compound  space group  system  functional  remark  result
Hf₃SnC₂Ge₂  P3m1  -  PW91  -  density of states within about 0.2 eV of the Fermi level 0.450 states/eV per atom
In₄PAsSb₂  Cm  -  MACE-MPA-0 (machine-learned potential)  -  volume 32.0 Å³ per atom
Pb2Bi2Se5  P-3m1  +2% biaxial strain in the (0001) plane, other dimensions held  HSE06@PBE  -  calculated band gap 0.87 eV
CsNbO₃ (cesium niobate)  R3m  -  DFT (r2SCAN)  -  mean electron effective mass 1.61 electron masses
Zn₂SrSb₂  P3̄m1  -  DFT (PBE)  doubtful  density of states within about 0.2 eV of the Fermi level 0.038 states/eV per atom
GaCu₃Ni₃Li  Amm2  -  AM05  -  density of states within about 0.2 eV of the Fermi level 0.533 states/eV per atom
ReTiW₂S₈  P3m1  uniaxially strained by +2% along [112̄0]  PBE+D3(BJ)  -  volume 17.7 Å³ per atom
NiMn₂AuO₄  Pmmm  -  DFT (PBEsol)  -  density of states within about 0.2 eV of the Fermi level 0.467 states/eV per atom; spin polarisation near the Fermi level 15.75 %; largest spin moment on one atom 3.825 μB